C$_{16}$H$_{28}$Cl$_{2}$N$_{4}$NiO$_{8}$ (P-1) by r2SCAN+rVV10 => m$_{e}$* 44.00 mₑ
SrCa$_{2}$Ti$_{2}$O$_{7}$ (I4/mmm) by DFT (r2SCAN) => m$_{e}$* 0.66 mₑ
Cs$_{2}$CuCrS$_{4}$ (C2/c) by r2SCAN+rVV10 => m$_{e}$* 13.00 mₑ
BaAgAuSe$_{2}$ (Cmme) by r2SCAN+rVV10 => m$_{e}$* 0.36 mₑ
C$_{10}$H$_{15}$NO$_{3}$ (P2$_{1}$) by r2SCAN+rVV10 => m$_{e}$* 4.60 mₑ
C$_{12}$H$_{10}$CdN$_{6}$O$_{3}$ (P-1) by r2SCAN+rVV10 => m$_{e}$* 7.20 mₑ
Ag$_{2}$OsCl$_{6}$ (R-3) by r2SCAN+rVV10 => m$_{e}$* 2.50 mₑ
Sr3MgGe2O8 (C2/c) by DFT (r2SCAN) => m$_{e}$* 0.42 mₑ
GdZnAsO (P4/nmm) by DFT (r2SCAN) => m$_{e}$* 0.33 mₑ
C$_{7}$H$_{4}$N$_{3}$OTl (P2$_{1}$/c) by r2SCAN+rVV10 => m$_{e}$* 3.30 mₑ
LiNb$_{7}$O$_{12}$ (P2$_{1}$/c) by DFT (r2SCAN) => m$_{e}$* 8.80 mₑ
CoAuS2 (P63/mmc) by DFT (r2SCAN) => m$_{e}$* 0.57 mₑ
Cd$_{2}$I$_{3}$Br (Pmm2) by r2SCAN+rVV10 => m$_{e}$* 0.28 mₑ
RbBeInCl$_{4}$ (P2$_{1}$/m) by r2SCAN+rVV10 => m$_{e}$* 2.10 mₑ
KHgRuBr6 (P312) by r2SCAN+rVV10 => m$_{e}$* 3.20 mₑ
C$_{10}$H$_{8}$O$_{4}$ (P-1) by r2SCAN+rVV10 => m$_{e}$* 2.40 mₑ
HgAuSe (C2/m) by r2SCAN+rVV10 => m$_{e}$* 0.22 mₑ
Pb$_{4}$Zr$_{3}$TiO$_{12}$ (I4mm) by DFT (r2SCAN) => m$_{e}$* 0.35 mₑ
Nb$_{3}$O$_{2}$Cl$_{5}$ (Pnnm) by DFT (r2SCAN) => m$_{e}$* 3.20 mₑ
Ca$_{3}$WO$_{6}$ (C2/m) by DFT (r2SCAN) => m$_{e}$* 1.40 mₑ
BaBeP$_{2}$O$_{7}$ (P-1) by DFT (r2SCAN) => m$_{e}$* 0.52 mₑ
Rb2CaSe2 (Ibam) by r2SCAN+rVV10 => m$_{e}$* 0.34 mₑ
La2Ni2O5 (C2/c) by r2SCAN+U => m$_{e}$* 2.40 mₑ
Ca$_{2}$TiVO$_{6}$ (P2$_{1}$/m) by r2SCAN+U => m$_{e}$* 1.10 mₑ
TlBi$_{2}$MnO$_{6}$ (P1) by r2SCAN+U => m$_{e}$* 1.40 mₑ
Ce$_{2}$P$_{3}$N$_{7}$ (C2/c) by DFT (r2SCAN) => m$_{e}$* 19.00 mₑ
PmCl2F (R3m) by r2SCAN+rVV10 => m$_{e}$* 1.20 mₑ
Tl₂CeF₆ (Immm) by DFT (r2SCAN) => m$_{e}$* 24.00 mₑ
C$_{15}$H$_{20}$Cl$_{2}$SiZr (P-1) by r2SCAN+rVV10 => m$_{e}$* 24.00 mₑ
FrLiF$_{2}$ (C2/c) by DFT (r2SCAN) => m$_{e}$* 0.42 mₑ
Na$_{2}$NiCl$_{5}$ (P2$_{1}$/m) by r2SCAN+U+rVV10 => m$_{e}$* 2.60 mₑ
Ag$_{3}$In(PO$_{4}$)$_{2}$ (C2/m) by DFT (r2SCAN) => m$_{e}$* 0.45 mₑ